Computed values

- the reaction H2O2* → OOH* + H* on Rh(111): rev-vdW-DF2 (remark: this method missed its lab check; only an estimate, as no saddle converged; further bonds break past the saddle) Ea from the adsorbed reactant 0.43 eV, TS energy vs. gas-phase reactant -0.20 eV
- surface reaction SiH2I2_ads → SiHI2_ads + H_ads on CoSi(100), Co/Si termination: rev-vdW-DF2 (remark: this method missed its lab check; an adsorbate has partly split; it probably has a faster way to split; an earlier saddle may be higher) Ea from the adsorbed reactant 0.61 eV